calcium- and silicon-codoped wurtzite Al0.75Sc0.25N, with 4.17% and 4.17% of cation sites occupied, respectively, stress-free, one quasi-random Al32Sc12Si2Ca2N48 cell / DFT-r2SCAN (remark: the same calculation in r2SCAN+rVV10 missed its lab check) / k_t^2 14.1 %
BCl3 on hydroxyl-covered rutile SnO2 (110) with μ1-OH and bridging OH densities of 4.7 and 4.7 nm⁻², respectively, coverage 0.78 per nm², intact / ωB97M-V//r2SCAN+rVV10 (remark: not checked against measurements; depends on the slab's thickness) / adsorption energy, defined as E(adsorbate/surface) − E(surface) − E(free adsorbate) -1.37 eV
hydroxylated wurtzite ZnO(0001) surface with a bridging OH density of 5.6 nm⁻², reaction O-H* + ZrCl4 → O-ZrCl3* + HCl (first ligand exchange), 1.08 nm² cell / ωB97M-V//r2SCAN+rVV10 (remark: not checked against measurements; the polar slab has an unscreened field) / net reaction energy including product desorption, from separated reactants to separated products -2.24 eV / E_rxn at the most stable site found (separated products vs. separated reactants) -2.49 eV
a-In-Zn-O (cation ratio In:Zn = 1:2), In atom (bonded to 6 O; 3.66 Å from the defect) at an O vacancy (charge 0; the missing O was bonded to 2 In and 2 Zn; nearest metals Zn at 1.7 Å, In at 1.8 Å, In at 2.1 Å, Zn at 2.9 Å and Zn at 3.5 Å) / DFT-r2SCAN (remark: not checked against measurements; a learned potential made the glass; it may ionize in a larger cell; with the core hole its sign may differ) / In 1s XPS binding energy shift (initial-state approximation) referenced to the mean of all In sites in the defect-free film -0.04 eV / initial-state indium 1s core-electron binding energy minus that of the same atom without the defect 0.01 eV
gaseous TiClBr2⁻, anion of: dibromochlorotitanium / ωB97M-V//ωB97X-D3(BJ) / spin multiplicity of the lowest electronic state 3
Co/Si-terminated CoSi(100) slab with I substituted for one of its top-layer Si atoms, I relaxes off the site / r2SCAN+rVV10 on rescaled rev-vdW-DF2 geometries (remark: the same calculation in rev-vdW-DF2 missed its lab check on pure metals; the slab may have a lower magnetic state; the clean slab may be magnetic) / ΔE for host + HI(g) → host with I replacing one Si + ½ H2(g) + Si(s) -0.28 eV
single adatom of Ru on the Mo(110) substrate capped with one pseudomorphic Pd layer / transition-state theory on RPBE with r2SCAN+rVV10's prefactor (remark: not checked against measurements; the added element's arrangement is assumed) / hop frequency per pathway in the easiest direction at 25 °C 270000 s⁻¹ / hop frequency per pathway in the easiest direction at 100 °C 7.1e+06 s⁻¹ / hop frequency per pathway in the easiest direction at 250 °C 2.9e+08 s⁻¹ / hop frequency per pathway in the easiest direction at 400 °C 2.2e+09 s⁻¹
alpha-quartz SiO2 [P3221], Sc on Si's site, in its lowest form at each charge / DFT-HSE06 (remark: not checked against measurements) / lowest principal elastic dipole moment at charge -1 and E_F = E_v (positive sign: defect expands the lattice) 0.3 eV / intermediate principal value of the elastic dipole tensor (positive = expansive) for charge state -1, Fermi level at the VBM 4.0 eV / largest elastic dipole eigenvalue at charge -1, Fermi energy at the valence-band maximum (positive if the lattice expands) 9.9 eV
vacuum-separated Hf0.5Zr0.5O2 (112) slab containing 8 cation planes and constructed from the tetragonal structure (space group P42/nmc), indexed on a 3.6 × 3.6 × 5.2 Å cell, Hf and Zr in alternate planes, with 1 HF taken up on each face per 37 Å² cell / one-shot HSE06 on r2SCAN+rVV10 orbitals and geometries (remark: not checked against measurements; it may have no barrier to the lower form; sensitive to the arrangement of H; only metastable; the k-mesh can miss a band edge) / depth of the bulk conduction band minimum below the higher of the two surface vacuum levels 3.40 eV / bulk-based EA of the surface with the lower E_vac 3.30 eV
AlN (wurtzite), Lu content 33.3% of cation sites, (0001) film at 0% biaxial strain, one quasi-random Al32Lu16N48 cell, uniform polarization reversal through the layered hexagonal structure / HSE06 on r2SCAN+rVV10 geometries / calculated E_gap (at the transition state) 2.6 eV
clean ruthenium (0001) surface, full inhibitor layer of pinacolborane (bound by HBpin → BC6H12O2* + ½ H2), 1.57 nm² cell, 2.5 molecules per nm² / RPBE//r2SCAN+rVV10 (remark: r2SCAN+rVV10 missed its lab check on layers' densities and losses) / mean reaction energy per molecule 0.89 eV / reaction energy of putting back the most weakly held molecule 1.31 eV
asymmetric 81° grain boundary (5 -2 2)/(-9 5 -6) in L10 TiAl / RPBE (remark: not checked against measurements; sensitive to the k-points) / grain boundary formation energy 0.96 J/m^2
hexagonal Ru2B3 [P6_3/mmc], r2SCAN structure / r2SCAN + Boltzmann transport with a constant mean free path (remark: not checked against measurements) / three-axis average of the transverse orbital MR at a field-mean free path product of 100 T nm 0.29 % / three-axis average of the transverse orbital MR at a field-mean free path product of 1000 T nm 14 % / three-axis-averaged longitudinal orbital magnetoresistance at Bλ = 100 T·nm 0.025 % / three-axis-averaged longitudinal orbital magnetoresistance at Bλ = 1000 T·nm 0.99 %
B-Ta2O5 [C2/c], Cd on Ta's site, with the pure elements as reservoirs / rev-vdW-DF2 with HSE06 band edges (remark: not checked against measurements) / defect formation energy E^f for a mid-gap Fermi level 8.57 eV / thermodynamically stable charge state at E_F = E_VBM + E_g/2 -3 e
gaseous GaBr3(CO), name: tribromo(carbonyl)gallium / binary-encounter-Bethe (BEB) theory on Hartree-Fock orbitals with an ωB97M-V threshold (remark: not checked against measurements) / total ionization cross section at an incident electron energy of 12 eV 0.360 Å² / total ionization cross section at an incident electron energy of 15 eV 2.80 Å² / total ionization cross section at an incident electron energy of 20 eV 6.71 Å² / total ionization cross section at an incident electron energy of 30 eV 11.7 Å² / total ionization cross section at an incident electron energy of 50 eV 15.6 Å² / total ionization cross section at an incident electron energy of 70 eV 16.2 Å²
the gas-phase silylation HfI4 + SiH4 → Hf(SiH3)I3 + HI / r2SCAN-D4//ωB97X-D3(BJ) (remark: not checked against measurements) / Δ‡H at 298 K (singlet PES, referenced to separated reactants) 191.0 kJ/mol